Crystal, Symmetry, System, Method, Remark, Result
L12 Ni3Ge, -, "Bi atom occupying a Ge lattice site (Bi(Ge)), 1/8 substitution", LDA, doubtful: it includes the strain energy of another functional's geometry, substitutional energy 2.4 eV
LaRhAsF, "P4/nmm, no. 129", -, PET-MAD-S 1.6 (machine-learned potential), -, cell volume per atom 18 Å3/atom
ordered YTe0.5S0.5, "P63/mmc, no. 194", "neutral Te self-interstitial (Te(i)), 32-atom simulation cell, with respect to the elemental phases", TM, doubtful: it includes the strain energy of another functional's geometry, formation energy E_f 3.2 eV
La3GaO6, "Cmc21, no. 36", "S atom occupying an O lattice site (S(O)) (site 1 of 4), 1/24 substitution", PBEsol, -, substitutional energy 2.8 eV
Sc2ZnN, "Cmcm, no. 63", -, PET-MAD-S 1.6 (machine-learned potential), -, formation energy per atom -1.3 eV/atom
NbMn4P2, "P42/mnm, no. 136", "(100) facet, film thickness 10.0 Å", PBEsol, doubtful, electron work function 4.2 eV
MnCuGa, "P63/mmc, no. 194", -, HSE06, -, total spin magnetic moment of the cell 45.45 μB; largest local magnetic moment (spin contribution) 3.997 μB
Pt3NiAl2, C2/m, "Ir substituting for Pt (next to 6 Al, 2 Ni and 4 Pt), 1 in 18", r²SCAN, -, density of states within about 0.4 eV of the Fermi energy 0.414 states/eV per atom